Calculated properties

We ran HSE06 on Cl incorporated on the I sublattice (site 1 of 2) in Cr1 Cs1 I3 (Pbcn, no. 60) (substituted fraction x = 1/24) (remark: doubtful) and found that its calculated largest spacing between adjacent energy levels near the Fermi level is 1.384 eV. We ran r2SCAN on Pb substituting for Sb in AgCuSb (P4/nmm) (1 in 8) and found that its lattice constant a is 4.238 angstrom, its lattice constant c is 6.334 angstrom, its mean dopant-site bond length (CN = 9) is 2.948 angstrom and its volume change per atom is 0.757 %.